Computed values

Q: What does PBE+D3(BJ) give for a free-standing 2D crystal of PtS3SeTa (Pm) (1L)?
A: The density of electronic states g(E) within roughly 0.2 eV on either side of the Fermi level is 0.648 states/eV per atom.

Q: What does PBE+D3(BJ) give for a free-standing 2D crystal of MoSeTe (P2_1/m) (5 ML)?
A: The density of electronic states g(E) within roughly 0.2 eV on either side of the Fermi level is 0.354 states/eV per atom.

Task: estimate the DFT-PBEsol result for the Co4Ru (001) surface (C2/m) (15.8 Å thin film).
Answer: density of electronic states g(E) within roughly 0.2 eV on either side of the Fermi level 1.492 states/eV per atom, spin polarisation in the vicinity of the Fermi level -26.30 % and highest spin moment of any atom 1.655 Bohr magnetons

Q: What does DFT-PBEsol give for the (11-20) surface of NbZrN2 (P-6m2) (6.1 Å film)?
A: The density of electronic states g(E) within roughly 0.2 eV on either side of the Fermi level is 0.535 states/eV per atom.

Q: What does PW91 give for a (10-10) film of TaNbN2 (about 10 Å thick)?
A: The density of electronic states g(E) within roughly 0.2 eV on either side of the Fermi level is 0.412 states/eV per atom.

Q: What does DFT (r2SCAN) give for the BLaNNi (100) surface (P4/nmm) (5.6 Å thin film)?
A: The density of electronic states g(E) within roughly 0.2 eV on either side of the Fermi level is 0.494 states/eV per atom.

Task: estimate the DFT-PBEsol result for a (0001) film of Sb (about 11 Å thick) (remark: doubtful).
Answer: density of electronic states g(E) within roughly 0.2 eV on either side of the Fermi level 0.074 states/eV per atom

Q: What does DFT-PBEsol give for TiTaSi4 (Amm2)?
A: The density of electronic states g(E) within roughly 0.2 eV on either side of the Fermi level is 0.433 states/eV per atom.